Calculated properties

Within DD-PBE0 + transition-state theory with r²SCAN prefactors, hydrogen interstitial defect in amorphous In-Ga-Zn oxide of metal composition In:Ga:Zn = 1:1:4 (156-atom model no. 6) (remark: a learned potential made the glass; the activation energy is too high, to judge by measurements) is found to have a log10 of the diffusion prefactor in cm²/s (charge +1, 100 to 400 °C) of -0.9.